DFT results

With MACE-MPA-0 (machine-learned potential), we obtain for TiCrCSi in R3m (-4.5% uniaxial strain along [0001]) an average volume per atom of 11.6 Å^3/atom. Calculations on TiMo3Te8 in P-6m2 with LDA yield an average volume per atom of 24.7 Å^3/atom. Calculations on MgCo3Sn4O12 in Im-3 with PBE+U yield an average volume per atom of 11.8 Å^3/atom. Calculations on GeAs2S2Te2 in Cm (at 6 GPa) with PET-OMat-S (machine-learned potential) yield an average volume per atom of 23.0 Å^3/atom. With PBEsol, we obtain for ordered TaGe0.5Si1.5 in C2 an average volume per atom of 14.8 Å^3/atom. With PBE, we obtain for trigonal Y2O2S ((11-20) in-plane biaxial strain of -1%) an average volume per atom of 16.4 Å^3/atom. With r2SCAN, we obtain for Ba2SrSn3O9 in Cmmm an average volume per atom of 13.9 Å^3/atom. Calculations on AlB3As4 in P-6m2 with PBE+D3(BJ) yield an average volume per atom of 19.5 Å^3/atom.